First-principles data

Compound	Case	Theory	Remark	Result
GaAs(110), with one OH on each top Ga and one H on each top As	etch step *AsH + HF(g) → F (on 1 Ga) + *AsH-H (HF splitting its H-F bond), A = 1.35 nm² per surface cell	r²SCAN+rVV10	not checked against measurements; a higher saddle may lie on the way; the surface is metastable, as it has a lower form	barrier height measured from the adsorbed state 1.59 eV; transition-state energy vs. reactants at infinite separation 0.70 eV; reverse barrier 0.76 eV
H-covered Si(001)-2×1, with its top three layers of Ge	reaction H* + H* → H2(g) (recombinative desorption) at neighbouring atoms of two dimers in one row (Ge-H and Ge-H), lateral cell area of 2.36 nm²	rev-vdW-DF2//r²SCAN+rVV10	r2SCAN+rVV10 missed its lab check on barriers; its electronic state is in doubt; no saddle was found	forward activation energy 1.37 eV
hydroxylated (101) surface of α-cristobalite SiO2, 4.9 OH nm⁻², all single silanols	reaction O-HfBr3* + H → O-HfBr2* + HBr (ligand's removal by a hydrogen atom; following O-H* + HfBr4 → O-HfBr3* + HBr; the grafted Hf is bonded to one O and one OH of the surface), lateral cell area of 1.63 nm²	ωB97M-V//r²SCAN+rVV10	not checked against measurements; a lower path may exist	ΔE‡ (from the adsorbed state) 0.66 eV; saddle-point energy relative to the separated reactants 0.68 eV; reverse barrier height with respect to the products in their adsorbed state 0.34 eV; overall activation energy, largest rise from any state to a later one, with desorption included 0.68 eV
amorphous Al2O3 film surface with an areal OH density of 7.2/nm²	reaction nPrCOOH → C4H7O2* + H* (by O-H scission; nPrCOOH = butanoic acid), slab cell with a surface area of 1.11 nm²	ωB97M-V//r²SCAN+rVV10	r2SCAN+rVV10 missed its lab check on barriers; one patch of a glass that a learned potential made; the slab has a lower form	barrier height measured from the adsorbed state 0.35 eV; ETS − E(separated reactants) -1.13 eV
hydroxylated monoclinic ZrO2(001) surface with a bridging OH density of 7.5 nm⁻²	reaction O-H* + O-Hf(C5H5)(NMe2)2* → (O)2Hf(C5H5)(NMe2)* + HNMe2 (later ligand exchange; following O-H* + HfCp(NMe2)3 → O-Hf(C5H5)(NMe2)2* + HNMe2; the grafted Hf is bonded to two O and one OH of the surface), lateral cell area of 1.07 nm²	rev-vdW-DF2//r²SCAN+rVV10	r2SCAN+rVV10 missed its lab check on barriers	forward activation energy 0.35 eV; reverse barrier height with respect to the products in their adsorbed state 0.43 eV; overall activation energy, largest rise from any state to a later one, with desorption included 0.79 eV
Si(111), with one F on each top Si atom	etch step (*Si)2SiF2 + HF(g) → (*Si)SiF3 + *SiH (HF breaking the Si-Si back bond; once the site has reacted with 1 F2), 1.15 nm² cell	RPBE//r²SCAN+rVV10	r2SCAN+rVV10 missed its lab check on barriers; an adsorbed atom starts beneath the surface	barrier height measured from the adsorbed state 1.44 eV; transition-state energy vs. reactants at infinite separation 1.54 eV; effective activation energy Ea,eff (largest uphill climb from any state to a later one) 1.54 eV
otherwise hydrogen-covered germanium (110) surface	reaction SiH2CH3* → SiH* + CH4(g) (elimination from an adsorbed fragment; the group's CH3 leaves with one of its own H atoms) at two bonded surface atoms (Ge-SiH2CH3 and Ge-H), lateral cell area of 1.36 nm²	rev-vdW-DF2//r²SCAN+rVV10	not checked against measurements	activation energy relative to the initial point of the path 2.57 eV; reverse barrier height with respect to the products in their adsorbed state 1.21 eV
pristine Mo(110) surface	reaction GaMe3 → GaMe2* + Me* (dissociative adsorption), lateral cell area of 1.12 nm²	RPBE//r²SCAN+rVV10	r2SCAN+rVV10 missed its lab check on barriers	ΔE‡ (from the adsorbed state) 0.07 eV; saddle-point energy relative to the separated reactants -0.20 eV; reverse barrier 1.00 eV
clean (100)-oriented TiN surface	reaction Ru(tmm)(CO)3 → Ru(tmm)(CO)2* + CO* (Ru(tmm)(CO)3 = tricarbonyl(trimethylenemethane)ruthenium), slab cell with a surface area of 1.16 nm²	RPBE//r²SCAN+rVV10	r2SCAN+rVV10 missed its lab check on barriers	barrier height measured from the adsorbed state 0.93 eV; ETS − E(separated reactants) 1.55 eV
(0001) face of 4H-SiC with every outermost silicon atom terminated by a single OH	etch step (*C)3Si(OH) + H2O(g) → (*C)2Si(OH)2 + *CH (H2O breaking the Si-C back bond), 0.98 nm² slab model	HSE06-D3(BJ)//r²SCAN+rVV10	r2SCAN+rVV10 missed its lab check on barriers; a higher saddle may lie on the way; on the hexagonally stacked one of this polytype's two terraces; the saddle covers only a later part of the step	barrier height ΔE‡ above the adsorbed pre-reaction complex 3.45 eV; relative TS energy (separated reactants = 0) 3.01 eV
pristine Cu(111)	reaction EtSH → SEt* + H* (by S-H scission; EtSH = ethanethiol), slab cell with a surface area of 0.88 nm²	r²SCAN+rVV10	this method missed its lab check on barriers	barrier height measured from the adsorbed state 0.38 eV; ETS − E(separated reactants) -0.55 eV
β-Si3N4(0001) with 6.0 OH and 6.0 NH per nm²	reaction N-H* + RuCp2 → N-Ru(C5H5)* + CpH (RuCp2 = bis(cyclopentadienyl)ruthenium), 1.50 nm² cell	rev-vdW-DF2//r²SCAN+rVV10	r2SCAN+rVV10 missed its lab check on barriers; a higher saddle may lie on the way; a lower path may exist; a structure isn't fully relaxed; the slab has a lower form	barrier height measured from the adsorbed state 2.75 eV; ETS − E(separated reactants) 2.20 eV
pristine Ru(0001)	reaction C4H9S* → C4H8 + SH* at a full inhibitor layer of butanethiol (bound by BuSH → C4H9S* + ½ H2; 5.7 per nm²), slab cell with a surface area of 1.57 nm²	r²SCAN+rVV10	this method missed its lab check on layers' densities and losses; a lower path may exist	barrier height 1.74 eV
H-covered, 2×2-reconstructed In0.5Ga0.5P(001) surface	reaction GaCH3(g) + H* → GaH(CH3)* (insertion in a surface bond) at a surface P atom, one hydrogen bonded to each dimer, in-plane cell area 1.28 nm²	RPBE//r²SCAN+rVV10	not checked against measurements; one random arrangement of the alloy	ΔE‡ (from the adsorbed state) 0.53 eV; saddle-point energy relative to the separated reactants 0.41 eV; reverse barrier 1.20 eV
pristine W(110)	reaction RuCpEt(CO)2 → Ru(C5H5)(CO)2* + Et* (RuCpEt(CO)2 = dicarbonyl(cyclopentadienyl)(ethyl)ruthenium), slab cell with a surface area of 1.13 nm²	r²SCAN+rVV10	this method missed its lab check on barriers	barrier height measured from the adsorbed state 0.52 eV; ETS − E(separated reactants) -3.99 eV
fluorinated (-111) surface of monoclinic HfO2 with 18.3 F atoms per nm²	ligand transfer F* + Al(C2H5)3 → C2H5* + AlF(C2H5)2, which hands C2H5 to a top Hf atom (originally bonded to 5 F and 3 O), A = 1.31 nm² per surface cell	HSE06-D3(BJ)//r²SCAN+rVV10	r2SCAN+rVV10 missed its lab check on barriers; a higher saddle may lie on the way; the starting site has a lower form; the surface is metastable, as it has a lower form	barrier height measured from the adsorbed state 0.48 eV; transition-state energy vs. reactants at infinite separation -0.60 eV; energy barrier of the back reaction from the adsorbed products 1.20 eV; overall energy barrier, desorption included (largest energy rise from any state to any later state) 1.87 eV
a-Zn2SiO4	reaction Si-O + H2O → Si-OH + H-O of one molecule with one Si-O bond, avg. over 3 typical bond sites	PBE0-D3(BJ) on r²SCAN+rVV10 geometries	barely checked against measurements; a learned potential made the glass; probably about 0.2 eV too low, to judge by coupled cluster on molecules; the search is unsure in glasses with a metal; at some sites the attacked bond doesn't fully break; includes the molecule's move from another atom, where it may react more easily	barrier to reaction from the molecule's energetically most favourable state beside the bond 1.42 eV
a-HfSiO4	reaction Hf-O + NH3 → Hf-NH2 + H-O of one molecule with one Hf-O bond, at a typical 2.16 Å bond making Hf–O–Hf angles of 90° and 147°, target Hf bonded to 7 O, leaving O to 3 Hf	r²SCAN on r²SCAN+rVV10 geometries	barely checked against measurements; a learned potential made the glass; other bonds change too; probably about 0.2 eV too low, to judge by coupled cluster on molecules; the search is unsure in glasses with a metal; includes the molecule's move from another atom, where it may react more easily; the attacked bond doesn't fully break	barrier to reaction from the molecule's energetically most favourable state beside the bond 2.11 eV